Relaxed structures from a DFT study of CCO adsorbed on Al/Ru-terminated RuAl(110)

They can include metastable forms and reference structures, such as a clean host or a free molecule. Learned potentials proposed many of the starting structures, and made any amorphous part.

A slab (Al32C2ORu32), relaxed in rev-vdW-DF2 with the first 32 atoms held:
67
Lattice="10.3674 0 0 -3.4558 9.7744 0 0 0 22.5" pbc="T T F"
Ru 0.864 1.222 6
Al 3.456 1.222 6
Ru 6.048 1.222 6
Al 8.639 1.222 6
Al 0 3.665 6
Ru 2.592 3.665 6
Al 5.184 3.665 6
Ru 7.776 3.665 6
Ru -0.864 6.109 6
Al 1.728 6.109 6
Ru 4.32 6.109 6
Al 6.912 6.109 6
Al -1.728 8.553 6
Ru 0.864 8.553 6
Al 3.456 8.553 6
Ru 6.048 8.553 6
Al 0 0 8.116
Ru 2.592 0 8.116
Al 5.184 0 8.116
Ru 7.776 0 8.116
Ru -0.864 2.444 8.116
Al 1.728 2.444 8.116
Ru 4.32 2.444 8.116
Al 6.912 2.444 8.116
Al -1.728 4.887 8.116
Ru 0.864 4.887 8.116
Al 3.456 4.887 8.116
Ru 6.048 4.887 8.116
Ru -2.592 7.331 8.116
Al 0 7.331 8.116
Ru 2.592 7.331 8.116
Al 5.184 7.331 8.116
Ru 0.848 1.233 10.233
Al 3.456 1.223 10.208
Ru 6.041 1.218 10.203
Al 8.616 1.189 10.181
Al 0.01 3.68 10.216
Ru 2.583 3.677 10.216
Al 5.182 3.659 10.212
Ru -0.852 6.104 10.232
Al 1.744 6.133 10.175
Ru 4.327 6.105 10.203
Al 6.914 6.109 10.213
Al 3.453 8.545 10.226
Ru 6.05 8.545 10.206
Al -1.728 8.558 10.212
Ru 0.86 8.557 10.203
Ru 7.789 3.656 10.25
Ru 2.591 0.015 12.306
Ru 7.777 0.005 12.303
Al 1.783 2.436 12.308
Ru 4.324 2.43 12.306
Al 6.879 2.431 12.335
Al 3.458 4.864 12.348
Ru 6.026 4.896 12.302
Ru 2.551 7.279 12.306
Al 5.141 7.339 12.341
Al -0.028 7.372 12.331
Ru 7.738 7.367 12.304
Al 1.741 9.749 12.343
Al 0.001 0.011 12.357
Ru 9.497 2.431 12.361
Ru 0.865 4.904 12.393
Al 8.573 4.974 12.357
C -0.314 3.967 13.605
C -0.725 2.953 14.449
O 9.408 2.458 15.505

A slab (Al32C2ORu32), relaxed in rev-vdW-DF2 with the first 32 atoms held:
67
Lattice="10.3674 0 0 -3.4558 9.7744 0 0 0 22.5" pbc="T T F"
Ru 0.864 1.222 6
Al 3.456 1.222 6
Ru 6.048 1.222 6
Al 8.639 1.222 6
Al 0 3.665 6
Ru 2.592 3.665 6
Al 5.184 3.665 6
Ru 7.776 3.665 6
Ru -0.864 6.109 6
Al 1.728 6.109 6
Ru 4.32 6.109 6
Al 6.912 6.109 6
Al -1.728 8.553 6
Ru 0.864 8.553 6
Al 3.456 8.553 6
Ru 6.048 8.553 6
Al 0 0 8.116
Ru 2.592 0 8.116
Al 5.184 0 8.116
Ru 7.776 0 8.116
Ru -0.864 2.444 8.116
Al 1.728 2.444 8.116
Ru 4.32 2.444 8.116
Al 6.912 2.444 8.116
Al -1.728 4.887 8.116
Ru 0.864 4.887 8.116
Al 3.456 4.887 8.116
Ru 6.048 4.887 8.116
Ru -2.592 7.331 8.116
Al 0 7.331 8.116
Ru 2.592 7.331 8.116
Al 5.184 7.331 8.116
Ru 0.86 1.223 10.206
Al 3.444 1.206 10.179
Ru 6.04 1.23 10.216
Al 8.642 1.22 10.205
Al -0.001 3.663 10.214
Ru 2.606 3.659 10.234
Al 5.187 3.663 10.237
Ru 7.766 3.67 10.216
Ru -0.859 6.109 10.205
Al 1.73 6.108 10.209
Ru 4.33 6.098 10.234
Al 6.923 6.126 10.179
Ru 0.865 8.548 10.205
Al -1.728 8.553 10.227
Al 3.457 8.555 10.214
Ru 6.045 8.556 10.206
Al 5.215 0.011 12.346
Ru 7.792 0.013 12.305
Ru 2.63 0.052 12.302
Al 6.942 2.423 12.315
Ru 9.497 2.424 12.305
Al 1.686 2.463 12.327
Ru 0.826 4.92 12.302
Al 8.64 4.854 12.346
Ru 7.739 7.278 12.302
Al -0.052 7.367 12.345
Ru 2.548 7.356 12.302
Al 5.151 7.364 12.327
Al -3.415 9.746 12.346
Ru 4.319 2.414 12.371
Al 3.37 4.948 12.357
Ru 6.075 4.897 12.372
C 4.726 3.989 13.618
C 4.676 4.016 14.94
O 4.615 4.053 16.108

A slab (Al32C2ORu32), relaxed in rev-vdW-DF2 with the first 32 atoms held:
67
Lattice="10.3674 0 0 -3.4558 9.7744 0 0 0 22.5" pbc="T T F"
Ru 0.864 1.222 6
Al 3.456 1.222 6
Ru 6.048 1.222 6
Al 8.639 1.222 6
Al 0 3.665 6
Ru 2.592 3.665 6
Al 5.184 3.665 6
Ru 7.776 3.665 6
Ru -0.864 6.109 6
Al 1.728 6.109 6
Ru 4.32 6.109 6
Al 6.912 6.109 6
Al -1.728 8.553 6
Ru 0.864 8.553 6
Al 3.456 8.553 6
Ru 6.048 8.553 6
Al 0 0 8.116
Ru 2.592 0 8.116
Al 5.184 0 8.116
Ru 7.776 0 8.116
Ru -0.864 2.444 8.116
Al 1.728 2.444 8.116
Ru 4.32 2.444 8.116
Al 6.912 2.444 8.116
Al -1.728 4.887 8.116
Ru 0.864 4.887 8.116
Al 3.456 4.887 8.116
Ru 6.048 4.887 8.116
Ru -2.592 7.331 8.116
Al 0 7.331 8.116
Ru 2.592 7.331 8.116
Al 5.184 7.331 8.116
Ru 0.854 1.233 10.234
Al 3.454 1.223 10.209
Ru 6.043 1.222 10.205
Al 8.629 1.205 10.179
Al -0.003 3.667 10.237
Ru 2.578 3.672 10.234
Al 5.185 3.667 10.214
Ru 7.786 3.661 10.216
Ru -0.857 6.101 10.216
Al 1.74 6.125 10.179
Ru 4.324 6.108 10.206
Al 6.909 6.111 10.205
Ru 6.05 8.549 10.206
Al -1.729 8.55 10.214
Ru 0.863 8.557 10.205
Al 3.456 8.553 10.227
Ru 7.812 0.052 12.302
Ru 4.359 2.41 12.302
Al 6.912 2.477 12.346
Al 3.498 4.867 12.327
Ru 6.055 4.907 12.305
Al 8.61 4.909 12.315
Al -0.031 7.319 12.346
Ru 2.555 7.279 12.302
Ru 7.759 7.318 12.305
Al 5.144 7.359 12.347
Al -3.423 9.742 12.327
Ru -0.819 9.749 12.302
Al 1.78 9.737 12.345
Al 1.815 2.382 12.357
Ru 9.477 2.434 12.372
Ru 0.865 4.916 12.372
C 0.463 3.338 13.618
C 0.507 3.312 14.94
O 0.562 3.276 16.108

A slab (Al32C2ORu32), relaxed in rev-vdW-DF2 with the first 32 atoms held:
67
Lattice="10.3674 0 0 -3.4558 9.7744 0 0 0 22.5" pbc="T T F"
Ru 0.864 1.222 6
Al 3.456 1.222 6
Ru 6.048 1.222 6
Al 8.639 1.222 6
Al 0 3.665 6
Ru 2.592 3.665 6
Al 5.184 3.665 6
Ru 7.776 3.665 6
Ru -0.864 6.109 6
Al 1.728 6.109 6
Ru 4.32 6.109 6
Al 6.912 6.109 6
Al -1.728 8.553 6
Ru 0.864 8.553 6
Al 3.456 8.553 6
Ru 6.048 8.553 6
Al 0 0 8.116
Ru 2.592 0 8.116
Al 5.184 0 8.116
Ru 7.776 0 8.116
Ru -0.864 2.444 8.116
Al 1.728 2.444 8.116
Ru 4.32 2.444 8.116
Al 6.912 2.444 8.116
Al -1.728 4.887 8.116
Ru 0.864 4.887 8.116
Al 3.456 4.887 8.116
Ru 6.048 4.887 8.116
Ru -2.592 7.331 8.116
Al 0 7.331 8.116
Ru 2.592 7.331 8.116
Al 5.184 7.331 8.116
Ru 0.853 1.207 10.195
Al 3.455 1.227 10.231
Ru 6.038 1.229 10.207
Al 8.628 1.216 10.201
Al 0.006 3.667 10.232
Ru 2.592 3.665 10.237
Al 5.178 3.664 10.232
Ru 7.776 3.665 10.218
Ru -0.855 6.103 10.207
Al 1.728 6.103 10.231
Ru 4.33 6.124 10.194
Al 6.922 6.115 10.201
Al -1.729 8.541 10.201
Ru 0.864 8.553 10.218
Al 3.458 8.565 10.201
Ru 6.048 8.553 10.209
Ru 7.76 0.011 12.312
Al 5.148 0.086 12.326
Al 6.818 2.45 12.326
Ru 9.423 2.408 12.296
Al -1.635 4.881 12.326
Ru 6.128 4.923 12.296
Al 0.036 7.245 12.326
Ru -2.576 7.319 12.312
Ru 2.598 7.418 12.296
Al 5.199 7.354 12.341
Ru -0.87 9.688 12.296
Al 6.896 9.751 12.341
Al 1.6 2.263 12.352
Ru 4.205 2.525 12.357
Ru 0.978 4.807 12.357
Al 3.584 5.068 12.351
C 2.592 3.666 13.452
C 2.593 3.666 14.778
O 2.593 3.666 15.946

A slab (Al32C2ORu32), relaxed in rev-vdW-DF2 with the first 32 atoms held:
67
Lattice="10.3674 0 0 -3.4558 9.7744 0 0 0 22.5" pbc="T T F"
Ru 0.864 1.222 6
Al 3.456 1.222 6
Ru 6.048 1.222 6
Al 8.639 1.222 6
Al 0 3.665 6
Ru 2.592 3.665 6
Al 5.184 3.665 6
Ru 7.776 3.665 6
Ru -0.864 6.109 6
Al 1.728 6.109 6
Ru 4.32 6.109 6
Al 6.912 6.109 6
Al -1.728 8.553 6
Ru 0.864 8.553 6
Al 3.456 8.553 6
Ru 6.048 8.553 6
Al 0 0 8.116
Ru 2.592 0 8.116
Al 5.184 0 8.116
Ru 7.776 0 8.116
Ru -0.864 2.444 8.116
Al 1.728 2.444 8.116
Ru 4.32 2.444 8.116
Al 6.912 2.444 8.116
Al -1.728 4.887 8.116
Ru 0.864 4.887 8.116
Al 3.456 4.887 8.116
Ru 6.048 4.887 8.116
Ru -2.592 7.331 8.116
Al 0 7.331 8.116
Ru 2.592 7.331 8.116
Al 5.184 7.331 8.116
Ru 0.854 1.216 10.217
Al 3.464 1.214 10.206
Ru 6.049 1.222 10.21
Al 8.639 1.21 10.205
Al -0.013 3.63 10.198
Ru 7.771 3.649 10.207
Ru 2.595 3.662 10.215
Al 5.182 3.658 10.195
Al 1.759 6.127 10.177
Ru 4.33 6.11 10.199
Al 6.912 6.107 10.201
Ru 0.866 8.546 10.244
Ru 6.06 8.545 10.216
Al -1.716 8.551 10.194
Al 3.472 8.565 10.214
Ru -0.83 6.114 10.298
Ru 7.801 0.052 12.312
Al 1.768 2.386 12.299
Al 6.896 2.449 12.342
Ru 4.321 2.473 12.298
Ru 0.875 4.864 12.273
Al 3.399 4.911 12.332
Ru 5.929 4.897 12.29
Al 8.399 4.945 12.264
Ru 2.576 7.37 12.275
Ru 7.707 7.423 12.279
Ru -0.861 9.747 12.285
Al 5.196 0.032 12.373
Al -0.011 0.087 12.366
Ru -0.868 2.546 12.449
Al 5.137 7.367 12.357
Al -0.007 7.351 12.592
C -0.553 4.117 13.632
C -0.17 5.396 13.923
O -0.376 6.54 14.442
